At the r²SCAN level, Zn6Ag2Mg [No. 12] shows an average Ag-site bond length (11 nearest neighbors) of 2.814 Å.